Calculated properties

We ran ωB97M-V without VV10//ωB97X-D3(BJ) on gaseous BCl3(AsH3) (name: (arsine)trichloroboron) and found that its electric dipole moment is 5.34 D.

We ran rev-vdW-DF2 on the band of the bend of SiH bonded to three Si (8 modes per cell) at the reacting site before the step Si-H* + SiCl4 → Si-SiCl3* + HCl on H–Si(100)(2×1) with one Si–H bond per dimer atom (computational cell 1.2 nm² in area) and found that its harmonic band position averaged over modes with intensities as weights is 590 1/cm.

We ran transition-state theory on rev-vdW-DF2//r2SCAN+rVV10 on the reaction O-Ta(NMe2)4* + H2O → O-Ta(NMe2)3(OH)* + HNMe2 (co-reactant's ligand exchange; following O-H* + Ta(NMe2)5 → O-Ta(NMe2)4* + HNMe2; the grafted Ta is bonded to one O of the surface) on α-cristobalite SiO2(101) with 4.9 single silanols per nm² (1.63 nm² cell) (remark: r2SCAN+rVV10 missed its lab check on barriers) and found that its log₁₀ of the first-order rate constant for reaction from the adsorbed state, in s⁻¹, at 400 °C is 10.4.

When the intermediate in the aqueous oxidation of the Ge-Si bond of Ge(SiH3)(OH)2-SiH3 (a cluster model of SiGe) by H2O2 (4 further explicit waters, etchant at 1 mol/L, multistep oxidation; at this point: with the bond whole) is calculated with B3LYP-D4/C-PCM, the length of the Ge–Si bond to the leaving group is 2.441 angstrom.

When the aqueous Si-Si cleavage reaction between NH3 and the Si(SiH3)(OH)2-SiH3 cluster model of silicon (3 additional explicit water molecules, 1 M etchant, associative mechanism) is calculated with ωB97M-V/SMD//B3LYP-D4 (remark: this method missed its lab check), the free energy of the pre-reaction complex with respect to the isolated reactants at 25 °C is 16.0 kJ mol⁻¹, the Gibbs free energy of the first transition state (Si-N bond formation) relative to the separated reactants at 25 °C is 48.8 kJ mol⁻¹, the relative free energy ΔG of the adduct IM1 at 25 °C (separated reactants taken as zero) is 45.7 kJ mol⁻¹, the Gibbs free energy of TS2 (Si–Si bond cleavage) relative to the separated reactants at 25 °C is 89.8 kJ mol⁻¹, the G_rel of intermediate 2 after bond scission and attachment of a new group to the center (25 °C, reference: separated reactants) is 84.8 kJ mol⁻¹ and the Gibbs energy ΔG of transition state 3 (hydrogen transfer step) with respect to infinitely separated reactants at 25 °C is 86.0 kJ mol⁻¹.

When gaseous Fe(O2CH) (name: (formato)iron) is calculated with PBE0-D3(BJ)//ωB97X-D3(BJ) (remark: not checked against measurements; a ground state's spin is unsure), the vertical ionisation energy (VIE) is 7.66 eV, the adiabatic IP is 7.43 eV, the VEA is 0.84 eV and the adiabatic electron affinity Eea is 0.96 eV.

When an O atom (bonded to 1 In, 1 Ga and 1 Zn at 1.85 to 2.08 Å) in low-density amorphous structure of InGaZnO4 at 4.75 grams per cubic centimetre (undefected host, quenched structure no. 4) is calculated with r²SCAN (remark: such values missed their lab check; a learned potential made the glass), the nuclear quadrupole coupling constant C_Q of ¹⁷O is 5.32 MHz and the η (EFG) is 0.31.

When the reaction Ru(dmpd)2 → C14H21Ru* + H* (by C-H scission; Ru(dmpd)2 = bis(2,4-dimethylpentadienyl)ruthenium) at a full inhibitor layer of acetylacetone (enol) (bound by Hacac → C5H7O2* + ½ H2; 2.5 per nm²) on bare ruthenium(0001) (1.57 nm² surface unit cell, gas-phase pressure of 10 Pa) is calculated with transition-state theory on rev-vdW-DF2//r2SCAN+rVV10 (remark: not checked against measurements; an unconfirmed saddle; assumes that the H is carried off; the inhibitors move aside, over an unknown barrier; with estimated vibrations), the log10 of the net turnover frequency in s⁻¹ at 150 °C, neglecting competing reactions is -6.6, the log10 of the net turnover frequency in s⁻¹ at 250 °C, neglecting competing reactions is -5.9 and the log10 of the net turnover frequency in s⁻¹ at 350 °C, neglecting competing reactions is -5.4.

When the reaction AlH2(CH3)* → AlH2* + CH3* on Al-terminated RuAl(100) is calculated with rev-vdW-DF2 (remark: this method missed its lab check), the intrinsic activation energy of the surface step, from the adsorbed reactant is 1.18 eV and the TS energy vs. gas-phase reactant is -1.23 eV.

We ran r2SCAN+rVV10 on the etch step (*N)2(*NH)SiF + H2S(g) → (*N)2SiF(SH)···*NH2 (H2S adding across the Si-N back bond (to *NH)) on β-Si3N4(0001) surface with 6.0 NH2 groups and 6.0 NH groups per nm² (simulation box with 1.50 nm² in-plane area) and found that its zero-point energy term ΔZPE in the reaction barrier from the adsorbed state is 0.09 eV, its ZPE correction to the transition-state energy relative to the separated reactants is 0.13 eV, its zero-point energy correction to the adsorption energy prior to reaction is 0.05 eV and its vibrational zero-point correction to the product energy with respect to the infinitely separated reactants is 0.16 eV.

We ran r2SCAN+rVV10//rev-vdW-DF2 on the reaction N2* → 2 N* on Si-terminated TiSi(210) (axes b < c < a) (remark: not checked against measurements) and found that its energy of reaction with all species adsorbed separately is -1.89 eV.

When missing oxygen atom in amorphous In-Ga-Zn oxide with In, Ga and Zn in the atomic ratio 2:1:1 (N = 171 atoms, sample 1) is calculated with r²SCAN (remark: a learned potential made the glass; not checked against measurements; the RPA puts such levels lower in energy; corrected for the glass's own relaxation), the energy separation EC − ET for the +2/0 transition between the lowest-energy sites of the two charge states is -0.47 eV.

When an O atom (neighbours Ga at 1.84 Å (which has 4 O), In at 2.10 Å (6 O), In at 2.17 Å (6 O); 2.51 Å from the defect) at an O vacancy (charge 0; the missing O was bonded to 1 In and 2 Ga; nearest metals Ga at 1.5 Å, In at 1.9 Å, Ga at 2.4 Å, Ga at 2.7 Å and Ga at 3.5 Å) in indium gallium oxide (amorphous, 3 In per 1 Ga) is calculated with r2SCAN with a full core hole (remark: such values missed their lab check; a learned potential made the glass), the O K-edge onset energy relative to that of the same atom in the defect-free cell is -0.39 eV and the shift of the intensity-weighted mean energy of the O K-edge absorption vs. the same atom with the defect absent is -0.33 eV.

We ran PBE0-D3(BJ) on the gas-phase reaction CH3CH2CH2CH2CH3 → CH3CH2CH2 + C2H5 and found that its ΔrH(298 K) is 354.4 kJ mol⁻¹ and its entropy change of the reaction at 298 K and 1 bar is 212 J/(mol K).

When the reaction NH2* + O* → NH* + OH* on Co/Si-terminated CoSi2(110) is calculated with optB88-vdW//rev-vdW-DF2 (remark: not checked against measurements), the energy of reaction with all species adsorbed separately is 0.68 eV.

We ran r2SCAN with semicore states on an O atom (bonded to 1 In and 2 Ga at 1.81 to 2.19 Å) in indium gallium oxide (amorphous, 1 In per 1 Ga) (undefected host, quenched structure no. 3) (remark: such values missed their lab check; a learned potential made the glass) and found that its nuclear quadrupole coupling constant C_Q of ¹⁷O is 5.18 MHz.